Computed values

When orthorhombic Y2TeSe2 (Immm) (temperature: 300) is calculated with DFT-PBEsol, the lattice thermal conductivity κ_l parallel to c at T = 300 K from Boltzmann transport calculations with the PBEsol functional is 1.74 W/mK.